Simulation summary

With r2SCAN+rVV10, we obtain for lucabindiite (KAs₄O₆Cl) an ab-plane effective electron mass of 1.0 m0 and an effective mass of electrons along the crystallographic c axis of 1.9 m0.

Calculations on monoclinic potassium thallium cerium sulfide (K₃TlCe₂S₆) in C2/m, #12 with r2SCAN+rVV10 yield an atomic volume of 27.7 Å3/atom.

With r²SCAN, we obtain for rhombohedral intermetallic Sc₃ZrNi₄ in R3̄m, #166 (remark: metallic, and in good metals electrons carry most of the heat) a Pugh ratio (K/G) of 2.54, a speed of longitudinal sound waves of 5.58 km s⁻¹, a sound velocity vT (shear mode) of 2.84 km s⁻¹, an average speed of sound of 3.18 km s⁻¹, a θD of 377 K and a κph,min of 0.99 W/m·K.

With HSE, we obtain for monoclinic C₂H₆O in Pc, #7 a calculated min. direct gap of 7.77 eV and a calculated Eg (with SOC) of 7.73 eV.